Simulation summary

RPBE//rev-vdW-DF2 predicts that Ni(CH2CHCH2)2_ads + H_ads → Ni(CH2CHCH2)_ads + CH3CHCH2_ads on the NiSi(010) surface (axes b < a < c) terminated by both Ni and Si (remark: a much lower path may exist; only an estimate, as no saddle converged) has a barrier height from the separately adsorbed reactants of 1.89 eV.
harmonic transition-state theory on optB88-vdW//rev-vdW-DF2 gives the reaction SiH2I2* → SiH2I* + I* on Ni-terminated δ-Ni2Si(100) (axes b < a < c) precovered with 5.7 Cl per nm² (1.05 nm² cell) (remark: the same calculation in rev-vdW-DF2 missed its lab check on clean surfaces' barriers) a log10 of the reverse rate constant in s⁻¹ at 300 °C, per site at unit coverages of -1.3 and a log10 of the unblocked reaction probability per gas-surface encounter at 300 °C (no blocking by the layer) of 0.0.